DFT results

HSE06 predicts that YAgO [P4/nmm] has an atomic volume of 18.7 Å³/atom.